Formula & Space group & System & Method & Result \\
\hline
CsTe4 & P21/c & - & HSE & theoretical largest Eg near the Fermi energy 1.103 eV; theoretical energy gap between occupied and unoccupied states 1.103 eV \\
Ba8Au2P & C2/m & (001) face, film 14.8 angstroms in thickness & GGA-PBEsol & surface energy per unit area 0.3 J/m^2 \\
ZrPt5Zn4 & P4/mmm & neutral native Pt interstitial, 40-site supercell & GGA-PBEsol & density of states within about 0.4 eV of the Fermi energy 0.353 states/eV per atom \\
CaLa3Se4 & Pm-3m & neutral Ca-on-Se antisite defect (next to 6 La), 32-site supercell & HSE & density of states within about 0.4 eV of the Fermi energy 0.372 states/eV per atom \\